Computed values

formula & symmetry & case & method & workfunction [eV] \\
\hline
ZrCu3 & P63/mmc & (0001) surface, 10.4 Å film & r²SCAN & 4.24 \\
Ba2PtSi (010) surface & #38 & 7.5 Å thick & SG4 & 2.86 \\